1. amorphous In-Ga-Zn oxide (In:Ga:Zn = 4:2:3), In atom (bonded to 5 O and 1 H; to 6 O without the defect; 2.34 Å from the defect) at an O vacancy holding one H (charge +1; as H on metal; the missing O was bonded to 3 In and 1 Zn; nearest metals In at 2.1 Å, In at 2.3 Å, Zn at 2.3 Å, In at 2.4 Å and Zn at 3.2 Å): HSE06 on r²SCAN geometries (remark: such values missed their lab check, which had only other elements; a learned potential made the glass) quadrupole coupling C_Q of ¹¹⁵In -126 MHz
2. Rh(ads) on Rh(111) (I precoverage: 4.0 atoms per nm²), slab area 1.01 × 10⁻¹⁴ cm² per cell: rev-vdW-DF2 net Bader charge on the adsorbate -0.03 e, work function change on adsorption -0.04 eV, highest harmonic wavenumber of the adsorbate 164 cm-1
3. single Rh adatom at a close-packed step of Ir(100): GGA-PBEsol (remark: the same calculation in r2SCAN+rVV10 missed its lab check on metal adatoms) adsorption energy at the step's foot, from the free atom (negative if bound) -6.787 eV
4. 3C-silicon carbide, O substituting for C, defect charge +2, concentration 1e20 cm⁻³, carrier-phonon scattering not included: PBEsol (partly with r²SCAN force constants) + T-matrix and Boltzmann transport (remark: the same calculation in r2SCAN missed its lab check on dopants that give free carriers; the defect's scattering is probably a little low; may not be converged in the phonon mesh) reduction of the lattice thermal conductivity at 300 K 42 %, added thermal resistivity at 300 K 1.5 m K/kW